Calculated properties

CaLa2As3 (space group P-3m1) | r2SCAN+rVV10 | electrons per atom (filled shells, La 5d): 2.0 | electrons per atom (filled shells, La 4f): 0.2 | band centre from the Fermi level (filled shells, La 4f): -0.71 eV | electrons per atom (filled shells, As 4s): 1.6 | band centre from the Fermi level (filled shells, As 4s): -9.14 eV | electrons per atom (filled shells, As 4p): 4.1
Zr<sub>2</sub>Rh<sub>5</sub>Sn (space group Pbam) | r2SCAN | electrons per atom (filled shells, Zr 4d): 2.8 | band centre from the Fermi level (filled shells, Zr 4d): -3.08 eV | electrons per atom (filled shells, Rh 4d): 8.4 | band centre from the Fermi level (filled shells, Rh 4d): -2.61 eV | electrons per atom (filled shells, Sn 5s): 1.2 | band centre from the Fermi level (filled shells, Sn 5s): -8.67 eV
LiCd<sub>2</sub>(SeO<sub>3</sub>)<sub>2</sub>(OH) (space group P2<sub>1</sub>/c) | r2SCAN | electrons per atom (filled shells, Cd 4d): 9.9 | band centre from the valence band top (filled shells, Cd 4d): -6.12 eV | electrons per atom (filled shells, H 1s): 0.3 | band centre from the valence band top (filled shells, H 1s): -5.15 eV | electrons per atom (filled shells, Se 4p): 2.1 | band centre from the valence band top (filled shells, Se 4p): -4.63 eV
MnCr<sub>2</sub>Se<sub>3</sub>S (space group Cm) | r2SCAN | electrons per atom (filled shells, S 3p): 4.8 | band centre from the valence band top (filled shells, S 3p): -3.44 eV
Zr<sub>2</sub>Cu<sub>2</sub>Ga (space group Immm) | r2SCAN | electrons per atom (filled shells, Ga 4p): 2.8 | band centre from the Fermi level (filled shells, Ga 4p): -2.71 eV
Ni<sub>8</sub>Al<sub>2</sub>As (space group Immm) | r2SCAN | electrons per atom (filled shells, As 4p): 3.8 | band centre from the Fermi level (filled shells, As 4p): -5.47 eV
K<sub>2</sub>Sc<sub>2</sub>PaS<sub>6</sub> (space group C2/m) | r2SCAN+rVV10 | electrons per atom (filled shells, K 3p): 6.0 | band centre from the valence band top (filled shells, K 3p): -14.96 eV | electrons per atom (filled shells, Sc 3d): 1.6 | electrons per atom (filled shells, Pa 6d): 2.5 | electrons per atom (filled shells, Pa 5f): 1.8 | band centre from the valence band top (filled shells, Pa 5f): -1.44 eV
C<sub>12</sub>H<sub>8</sub>Cl<sub>2</sub>N<sub>2</sub>O<sub>4</sub>S (space group P-1) | r2SCAN+rVV10 | electrons per atom (filled shells, N 2p): 2.9 | band centre from the valence band top (filled shells, N 2p): -6.43 eV | electrons per atom (filled shells, S 3p): 1.6 | band centre from the valence band top (filled shells, S 3p): -7.68 eV | electrons per atom (filled shells, Cl 3p): 5.1 | band centre from the valence band top (filled shells, Cl 3p): -2.94 eV
CsI<sub>4</sub> (space group P2<sub>1</sub>/c) | r2SCAN+rVV10 | electrons per atom (filled shells, Cs 5p): 6.0 | band centre from the valence band top (filled shells, Cs 5p): -7.44 eV | electrons per atom (filled shells, I 5p): 5.2 | band centre from the valence band top (filled shells, I 5p): -1.60 eV
NbCo2B4 (space group Immm) | r2SCAN | electrons per atom (filled shells, Nb 4d): 4.2 | band centre from the Fermi level (filled shells, Nb 4d): -4.40 eV | electrons per atom (filled shells, Co 3d): 7.8 | band centre from the Fermi level (filled shells, Co 3d): -2.19 eV | electrons per atom (filled shells, B 2p): 2.5 | band centre from the Fermi level (filled shells, B 2p): -5.44 eV
CsK(OH)I (space group P2<sub>1</sub>/m) | r2SCAN+rVV10 | electrons per atom (filled shells, H 1s): 0.3 | band centre from the valence band top (filled shells, H 1s): -4.05 eV | electrons per atom (filled shells, I 5p): 5.7 | band centre from the valence band top (filled shells, I 5p): -0.95 eV
Th<sub>2</sub>U<sub>2</sub>N<sub>7</sub> (space group Fd-3m) | r2SCAN | electrons per atom (filled shells, Th 6d): 1.7 | band centre from the Fermi level (filled shells, Th 6d): -2.58 eV | electrons per atom (filled shells, Th 5f): 0.6 | band centre from the Fermi level (filled shells, Th 5f): -1.32 eV | electrons per atom (filled shells, U 6d): 1.9 | band centre from the Fermi level (filled shells, U 6d): -3.17 eV
Li<sub>4</sub>Pa<sub>3</sub>PuS<sub>8</sub> (space group R-3m) | r2SCAN | electrons per atom (filled shells, S 3p): 4.6 | band centre from the valence band top (filled shells, S 3p): -4.11 eV
BaNiGa<sub>4</sub> (space group Pmma) | r2SCAN | electrons per atom (filled shells, Ga 4p): 2.2 | band centre from the Fermi level (filled shells, Ga 4p): -3.44 eV
Ba<sub>9</sub>Ge<sub>3</sub>N<sub>2</sub> (space group P-3m1) | r2SCAN | electrons per atom (filled shells, Ba 5p): 6.0 | band centre from the Fermi level (filled shells, Ba 5p): -14.10 eV | electrons per atom (filled shells, Ge 4s): 1.8 | band centre from the Fermi level (filled shells, Ge 4s): -6.99 eV | electrons per atom (filled shells, Ge 4p): 4.1 | band centre from the Fermi level (filled shells, Ge 4p): -0.82 eV
ferberite (iron tungstate) (space group P2/c) | r2SCAN+U | electrons per atom (filled shells, Fe 3d): 6.1 | band centre from the valence band top (filled shells, Fe 3d): -3.48 eV | electrons per atom (filled shells, W 5d): 3.0 | band centre from the valence band top (filled shells, W 5d): -6.00 eV | electrons per atom (filled shells, O 2p): 4.9 | band centre from the valence band top (filled shells, O 2p): -4.52 eV